First-principles data

| compound | space group | method | result |
|---|---|---|---|
| WC | P21/m | PBEsol | density of states within about 0.4 eV of the Fermi level 0.412 states/eV per atom |
| MgPd2Al | P4/mmm, no. 123 | PBEsol | density of states within about 0.4 eV of the Fermi level 0.365 states/eV per atom; highest zone-centre vibration of the computed cell 311.6 cm⁻¹ |